{"compound": "Ga3Sc4Si", "space_group": "Pmm2, no. 25", "method": "DFT (LDA)", "density of states within about 0.4 eV of the Fermi level [states/eV per atom]": 0.753}
{"compound": "MnNiGe", "space_group": "Pnma", "system": "(001) surface, 3.5 Å film", "method": "hybrid DFT (HSE06)", "remark": "doubtful: it includes the strain energy of another functional's geometry", "surface energy [J/m²]": 1.2}